First-principles data

Pb4Zr3TiO12 in I4mm | HSE06 | calculated band gap in the presence of spin-orbit coupling 3.01 eV | volumetric mass density 7.87 g/cm³ | energy relative to competing phases 48 meV atom⁻¹
orthorhombic BaLa4Au4 in Immm, #71 | r2SCAN | ΔH_f -0.76 eV atom⁻¹
Ta28AgTe4Se4 in P-42m | r²SCAN+rVV10 | ΔH_f -0.23 eV atom⁻¹
tetragonal SrAl2ThO6 in P4/mmm, #123, (001) face | r2SCAN | surface energy per unit area 1.37 J/m^2